Calculated properties

We ran r2SCAN on Tc on the Hf site in monoclinic HfO2 in P21/c, #14 (total spin moment of 0 μB in the +3 charge state and 1 μB in the +2 charge state) (remark: the host also self-traps holes; such energies were too low in their lab check) and found that its vertical photoionization energy (hole release from charge +3) is 0.79 eV.